{"compound": "TaB2", "space_group": "P6/mmm, no. 191", "system": "V_B–Cl complex, Cl with 1 neighboring B, incl. vacancy formation, μ_Cl from HCl with H2 released, μ_B from pure B", "method": "RPBE on rescaled r²SCAN geometries", "remark": "not checked against measurements; the real crystal is probably full of vacancies, unlike this ideal one", "energy of solution ΔE_sol (ZPE not included) [eV]": 9.11, "heat of solution with the ZPE correction calculated in r2SCAN [eV]": 9.12}
{"compound": "amorphous In-Zn-O with In:Zn = 5:1", "system": "In atom (bonded to 6 O at 2.09 to 2.33 Å), no defects, quench #3", "method": "LAK on r²SCAN geometries", "remark": "such values missed their lab check, which had only other elements; a learned potential made the glass", "¹¹⁵In C_Q [MHz]": -238}
{"compound": "amorphous InGaZnO_x (In/Ga/Zn molar ratio 1/4/1)", "system": "O atom (bonded to 1 In and 3 Ga; 3.46 Å from the defect) at an O vacancy (charge +2; the missing O was bonded to 1 In and 2 Ga; nearest metals Ga at 2.6 Å, In at 2.6 Å, Ga at 2.8 Å, Ga at 3.0 Å and Ga at 3.2 Å)", "method": "LAK on r²SCAN geometries", "remark": "such values missed their lab check; a learned potential made the glass; the sign means little, as η is near 1", "¹⁷O NMR quadrupolar coupling parameter C_Q [MHz]": -3.29}
{"compound": "4H-SiC(0001), with one H on each top Si atom, after adsorbing 4.1 HCl per nm²", "system": "0.98 nm² cell", "method": "r²SCAN+rVV10", "remark": "a rebuilt layer, which a real surface needn't reach; on the hexagonally stacked one of this polytype's two terraces", "initial mean Bader charge on lifted surface C with 1 bonds to added H [e]": -2.89, "mean net Bader charge after modification, lifted surface C atoms bonded to 1 added H atoms [e]": -1.52, "average pre-modification C–Si bond distance over the unbroken backbonds of lifted surface C coordinated to 1 added H [Å]": 1.879, "mean d(C–Si) of intact back bonds after modification (lifted surface C bearing 1 added H) [Å]": 1.863}
{"compound": "clean GaN(10-10)", "system": "C atom (in C3H7O; bonded to 3 H and C; C-C 1.52 Å) of reacted iPrOH (split into C3H7O (on Ga) and H (on N)), adsorbate coverage of 1.01 per nm²", "method": "HSE06 ΔSCF on r²SCAN+rVV10 geometries", "remark": "not checked against measurements; other products may be lower", "core-level C 1s binding-energy shift relative to C bonded to 3 H and C in gaseous iPrOH, a mean over 2 such atoms [eV]": -1.39}
{"compound": "In at an Ti site in a-Ti42Si8N50", "system": "site-averaged", "method": "DFT-r2SCAN", "remark": "not checked against measurements; a learned potential made the glass; some hops differ from the host atom's; other atoms move most in some hops; sites were chosen for an easy hop of the host's atom", "relative activation energy for vacancy hopping vs Ti (barrier difference less binding) [eV]": -0.94}
{"compound": "bare Cu(111)", "system": "reaction BH3 → BH2* + H* (dissociative adsorption), 0.88 nm² cell", "method": "r²SCAN+rVV10", "transition-state Bader charge of the reacting Cu atom [e]": 0.06, "transition-state Bader charge of the reacting B atom [e]": 0.99, "transition-state Bader charge of the reacting H atom [e]": -0.25}
{"compound": "oxidative attack of H2O2 on the Ge–Si bond of the GeH2(SiH3)–SiH3 cluster model of SiGe in water", "system": "1 further explicit water, etchant at 1 mol/L, an alternative to the lowest path found, one-step oxidation", "method": "ωB97M-V/C-PCM//B3LYP-D4", "remark": "this method missed its lab check; ωB97M-V's barriers for Ge and SiGe are far above those from measured etch rates", "Δ‡G at 25 °C (greatest increase from the reactants or any preceding local minimum) [kJ/mol]": 151.3}
{"compound": "B3-type AlN with cation-site occupancies of 4.17% B and 4.17% Lu", "system": "fully relaxed, single Al44B2Lu2N48 SQS", "method": "DFT (LDA)", "remark": "not checked against measurements", "energy referenced to the wurtzite polymorph [meV per formula unit]": 50.7}
{"compound": "amorphous InGaZnO4 (a-InGaZnO4)", "system": "O atom (bonded to 2 In, 1 Ga and 1 Zn; 3.11 Å from the defect) at an O vacancy with one H 2.3 Å away (charge -1; as H on metal; the missing O was bonded to 3 In and 1 Ga; the metals nearest to the vacant site are In at 1.9 Å, In at 1.9 Å, Ga at 2.1 Å, In at 2.6 Å and Ga at 3.6 Å)", "method": "DFT-r2SCAN", "remark": "not checked against measurements; a learned potential made the glass; it may ionize in a larger cell; metals trap two of the electrons, and in HSE06 such forms are almost never as stable as charge +1; without the cell's charged background, about 0.2 eV higher per unit of positive charge; with the core hole its sign may differ", "O 1s binding energy shift in the initial-state approximation, relative to the O mean in the pristine film [eV]": 0.52, "initial-state contribution to the O 1s binding energy shift, referenced to the same atom with no defect present [eV]": 0.14}
{"compound": "(101)-oriented alpha-cristobalite SiO2 with 4.9 Q3 Si-OH surface sites per nm²", "system": "band of the O-H stretch of weakly hydrogen-bonded OH bonded to Si (the 2nd highest in wavenumber of 3 such; one mode per cell) at the reacting site after the step Zr-O-H* + HfCl4 → Zr-O-HfCl3* + HCl (earlier: ZrCl4 binds at O-H and loses Cl as HCl, then H2O replaces the grafted group's Cl with OH, releasing HCl (three times)), A_cell = 1.6 nm²", "method": "rev-vdW-DF2", "remark": "the product may have lower forms", "average bond length for the stretching mode [Å]": 0.979}
{"compound": "perovskite BaTiO3:Nd,Al (4 Nd_Ba + 4 Al_Ti per 8 f.u.)", "system": "single SQS, unstressed, space group Cc (No. 9), a ≤ b ≤ c (pseudocubic), single-domain, T = 0 K, strain held fixed", "method": "r²SCAN+rVV10 with PBEsol's Born charges and ε∞", "remark": "this method missed its lab check", "smallest principal static dielectric constant εs,min": 49.6, "intermediate principal static dielectric constant": 57.3, "largest eigenvalue of the static dielectric tensor": 77.6}